First-principles data

BaSrCo₂Ga₂Sn₄ [Amm2, #38] by r2SCAN → lowest optical phonon at the zone centre (negative if imaginary) 47.53 cm⁻¹